With HSE06 ΔSCF on r2SCAN geometries, we obtain for the Si(Al)-N(O) complex in rhombohedral lanthanum aluminum oxide (charge 0, atom: N with 1 Si at 1.79 Å, 1 Al at 1.95 Å and 4 La at 2.52 to 2.77 Å, part of the defect) (remark: such values missed their lab check) a N 1s core-level binding energy shift relative to substitutional N on the O site in charge state -1 of 0.55 eV.
With PBEsol ΔSCF on r2SCAN+rVV10 geometries, we obtain for an N atom (in C6H16NSi; bonded to 2 C and Si, and to Ga of the surface) of reacted SiH3(NiPr2) (split into C6H16NSi (on Ga and O) and H (on Ga)) on clean β-Ga2O3(010) surface (at a coverage of 0.73/nm²) (remark: not checked against measurements; the surface is metastable, as it has a lower form; other products may be lower) a N 1s core-level shift (CLS) referenced to N coordinated by 2 C and Si in gas-phase SiH3(NiPr2) of 0.83 eV.
With HSE06 ΔSCF on r2SCAN geometries, we obtain for the V(N)-Hf(Al) complex in wurtzite aluminium nitride (charge -2, atom: N with 3 Al at 1.85 to 1.89 Å and 1 Hf at 2.18 Å, 2.2 Å from the defect) (remark: such values missed their lab check) a ΔEB(N 1s) relative to the perfect crystal of -1.30 eV.
With PBEsol ΔSCF on HSE06 geometries, we obtain for an N atom (bonded to 3 Ga at 1.87 to 1.98 Å and 1 Al at 1.94 Å; 3.3 Å from the defect's centre; 4.2 Å into the Al0.25Ga0.75N from the interface at the N face (000-1) of GaN) at an N vacancy (charge +3; 4.1 Å into the Al0.25Ga0.75N from the interface at the N face (000-1) of GaN) in a stack of Al0.25Ga0.75N grown pseudomorphically on GaN(0001) (remark: atoms' shifts narrowly missed their lab check; one small model of the interface; the alloy is an ordered stand-in) a change in the same atom's N 1s binding energy on introducing the defect of 1.19 eV, a N 1s binding-energy shift excluding final-state screening, vs. the same atom with no defect of 1.33 eV and a final-state contribution to the N 1s core-level shift relative to the same atom without the defect of -0.14 eV.
With PBEsol ΔSCF on r2SCAN geometries, we obtain for the N(C)-Mg(C) complex in C (carbon) [Fd-3m] (charge -1, atom: N with 3 C at 1.48 Å and 1 Mg at 1.81 Å, part of the defect) (remark: such values missed their lab check; one k-point can split like atoms by about 0.3 eV) a N 1s core-level binding energy shift relative to substitutional N on the C site in charge state +1 of -3.75 eV.
With r2SCAN ΔSCF on HSE06 geometries, we obtain for an N atom (bonded to 3 Si at 1.77 to 1.81 Å; 1.5 Å from the defect's centre; 1.9 Å into the Si from the interface) at a Si vacancy (charge 0; 2.5 Å into the Si from the interface) in a stack of Si3N4 on (001) silicon (remark: atoms' shifts narrowly missed their lab check; one small model of the interface; atoms move off their sites; includes this model's interface dipole) a N 1s binding energy shift relative to the average inside the defect-free amorphous Si3N4 of -0.25 eV.
With PBEsol ΔSCF on r2SCAN+rVV10 geometries, we obtain for an N atom (in a molecule with no bond to the surface; bonded to 2 C and Zr; accepting an H bond from O; one of 3 alike) of intact adsorbed ZrCp(NMe2)3 on α-cristobalite SiO2 (101) with silanol number αOH = 4.9 nm⁻² (single silanols) (at a coverage of 0.61/nm²) (remark: not checked against measurements; at best metastable, as a reacted form is lower) a N 1s core-level shift (CLS) vs. gas-phase CpZr(NMe2)3 N bonded to 2 C and Zr, mean of 3 alike atoms of 0.73 eV.
Calculations on the O(N)-Al(Si) complex in sinoite (disilicon dinitride oxide) (charge 0, atom: N with 2 Si at 1.69 Å and 1 Al at 1.80 Å, 1.8 Å from the defect) with HSE06 ΔSCF on r2SCAN geometries (remark: such values missed their lab check) yield a ΔEB(N 1s) relative to the perfect crystal of -0.75 eV.